Computed values

a-InGaZnO4 (low density, 5.53 g/cc), O atom (bonded to 1 In and 3 Zn; 3.52 Å from the defect) at an O vacancy holding one H (charge +1; as H on metal; the missing O was bonded to 1 Ga and 2 Zn; nearest metals Zn at 2.1 Å, Ga at 2.2 Å, Zn at 2.5 Å, Zn at 3.3 Å and Ga at 3.8 Å) by r2SCAN meta-GGA (remark: such values missed their lab check; a learned potential made the glass; includes a lasting rearrangement of the glass) => ¹⁷O quadrupolar coupling constant C_Q 1.67 MHz, asymmetry ηQ of the quadrupole coupling tensor 0.62